Calculated properties

CH3OH* dissociation to CH2OH* and H* on the Ru(10-15) surface at a Cp precoverage of 1.8 nm⁻², slab cell with a surface area of 1.69 nm²; RPBE//rev-vdW-DF2 (remark: the barrier may be too high, as the path starts above the reactants' lowest state; the clean surface's cell may differ in width); ΔE_TS relative to the clean surface (gas-phase reference for both): 0.38 eV